Simulation summary

| Formula | Symmetry | Functional | Volume [Å³ per atom] |
|---|---|---|---|
| MgY2Ag | Fm-3m | OFR2 | 24.9 |